DFT results

rhombohedral Ba2Rh3IrO12 [R3m, no. 160] / r2SCAN / iridium electric field gradient (Vzz) -33.4 ×10²¹ V/m² / η of the EFG at Ir 0.01 / Ir quadrupolar coupling magnitude 660 MHz / frequency of the uppermost Ir NQR line 330 MHz
tetragonal Sc3Ir2Cu [P4/mmm, no. 123] / r2SCAN / iridium electric field gradient (Vzz) 5.39 ×10²¹ V/m² / η of the EFG at Ir 0.00 / Ir quadrupolar coupling magnitude 106 MHz / frequency of the uppermost Ir NQR line 53.2 MHz
orthorhombic Nb2IrGa [Pmmm, no. 47] / r2SCAN / iridium electric field gradient (Vzz) -14.5 ×10²¹ V/m² / η of the EFG at Ir 0.30
orthorhombic Ni5Pt [Amm2, no. 38] / r2SCAN / platinum electric field gradient (Vzz) -10.6 ×10²¹ V/m² / η of the EFG at Pt 0.21
La2PtGe [P21/m] / r2SCAN / platinum electric field gradient (Vzz) 39.1 ×10²¹ V/m² / η of the EFG at Pt 0.19
tetragonal Pd2CuAgAu4 [P4/mmm, no. 123] / r2SCAN / gold electric field gradient (Vzz) -2.23 ×10²¹ V/m² / η of the EFG at Au 0.44 / Au quadrupolar coupling magnitude 29.5 MHz / frequency of the uppermost Au NQR line 15.2 MHz
tetragonal Ca4AgZn2 [I4/mmm, no. 139] / r2SCAN / calcium electric field gradient (Vzz) 2.40 ×10²¹ V/m² / η of the EFG at Ca 0.08 / silver electric field gradient (Vzz) 7.07 ×10²¹ V/m²
orthorhombic YOsB4 [Pbam, no. 55] / r2SCAN / osmium electric field gradient (Vzz) 7.08 ×10²¹ V/m² / η of the EFG at Os 0.52 / Os quadrupolar coupling magnitude 147 MHz / frequency of the uppermost Os NQR line 76.9 MHz
orthorhombic HfPd6Pt5 [Immm, no. 71] / r2SCAN / hafnium electric field gradient (Vzz) 7.28 ×10²¹ V/m² / η of the EFG at Hf 0.40 / Hf quadrupolar coupling magnitude 593 MHz / frequency of the uppermost Hf NQR line 125 MHz
orthorhombic NaPtPb2 [Cmcm, no. 63] / r2SCAN / platinum electric field gradient (Vzz) 8.22 ×10²¹ V/m² / η of the EFG at Pt 0.18
tetragonal MgMoPt2 [P4/mmm, no. 123] / r2SCAN / molybdenum electric field gradient (Vzz) -0.01 ×10²¹ V/m² / platinum electric field gradient (Vzz) 4.80 ×10²¹ V/m²
Ti2PdPtCu2Ga2 [P-4m2] / r2SCAN / platinum electric field gradient (Vzz) -0.98 ×10²¹ V/m² / η of the EFG at Pt 0.00
monoclinic Sr2OsN4 [P21/m, no. 11] / r2SCAN / osmium electric field gradient (Vzz) 6.75 ×10²¹ V/m² / η of the EFG at Os 0.88 / Os quadrupolar coupling magnitude 140 MHz / frequency of the uppermost Os NQR line 78.8 MHz
monoclinic IrWSe4 [Cm, no. 8] / r2SCAN+rVV10 / iridium electric field gradient (Vzz) 12.2 ×10²¹ V/m² / η of the EFG at Ir 0.13 / Ir quadrupolar coupling magnitude 240 MHz / frequency of the uppermost Ir NQR line 120 MHz
monoclinic La2Pt6Ge [C2/m, no. 12] / r2SCAN / lanthanum electric field gradient (Vzz) 2.13 ×10²¹ V/m² / η of the EFG at La 0.62 / La quadrupolar coupling magnitude 10.6 MHz / frequency of the uppermost La NQR line 2.18 MHz
triclinic NaFe2Br8 [P-1, no. 2] / r2SCAN+U+rVV10 / sodium electric field gradient (Vzz) 0.23 ×10²¹ V/m² / η of the EFG at Na 0.29 / Na quadrupolar coupling magnitude 0.573 MHz / frequency of the uppermost Na NQR line 0.291 MHz / iron electric field gradient (Vzz) 2.59 ×10²¹ V/m² / η of the EFG at Fe 0.26
Y2CuAuAl6 [P4mm] / r2SCAN / gold electric field gradient (Vzz) -2.30 ×10²¹ V/m² / η of the EFG at Au 0.00 / Au quadrupolar coupling magnitude 30.4 MHz / frequency of the uppermost Au NQR line 15.2 MHz
orthorhombic La2EuRhPt2Pb3 [Amm2, no. 38] / r2SCAN / platinum electric field gradient (Vzz) 38.8 ×10²¹ V/m² / η of the EFG at Pt 0.18
monoclinic Li2MnIrO6 [C2, no. 5] / r2SCAN+U / iridium electric field gradient (Vzz) 6.92 ×10²¹ V/m² / η of the EFG at Ir 0.41
monoclinic Sr2PtSn2 [C2/m, no. 12] / r2SCAN / platinum electric field gradient (Vzz) 14.7 ×10²¹ V/m² / η of the EFG at Pt 0.19
monoclinic RbNaHgCl4 [P21/m, no. 11] / r2SCAN+rVV10 / mercury electric field gradient (Vzz) -27.4 ×10²¹ V/m² / η of the EFG at Hg 0.65 / Hg quadrupolar coupling magnitude 256 MHz / frequency of the uppermost Hg NQR line 137 MHz
hexagonal Ca5Ir3O12 [P-62m, no. 189] / r2SCAN / iridium electric field gradient (Vzz) -4.72 ×10²¹ V/m² / η of the EFG at Ir 0.27 / Ir quadrupolar coupling magnitude 93.1 MHz / frequency of the uppermost Ir NQR line 47.1 MHz
orthorhombic CaPtIn3 [Pnma, no. 62] / r2SCAN / platinum electric field gradient (Vzz) 3.12 ×10²¹ V/m² / η of the EFG at Pt 0.15
Ti2AgAu [P4mm] / r2SCAN / gold electric field gradient (Vzz) -20.9 ×10²¹ V/m² / η of the EFG at Au 0.00 / Au quadrupolar coupling magnitude 277 MHz / frequency of the uppermost Au NQR line 138 MHz